DFT results

Na₂HgBr₃Cl (Amm2) by BEEF-vdW → Γ-point frequency of the computational cell's topmost phonon branch 233.3 cm^-1, formation energy referenced to the Cmmm phases of Na₂HgBr₄ and Na₂HgCl₄ 5.537 meV atom⁻¹
CoPt₃Ni₄ (P4/mmm) by HSE06 (remark: doubtful: it relaxed to a cell whose proportions differ from the given one's by over 8%) → density of states within about 0.2 eV of the Fermi energy 0.384 states/eV per atom, spin polarization around the Fermi energy -46.33 %, maximum atom-resolved spin moment 2.105 Bohr magnetons